Computed values

Q: What does hybrid DFT (HSE06) give for an oxygen dopant on a selenium site paired with a missing selenium atom in 2H-WSe2 (P63/mmc) (2H polytype, lattice parameters from experiment, C3v defect in the 0 charge state)?
A: The mean O–W distance (defect O to 3 W neighbours) is 2.039 Å.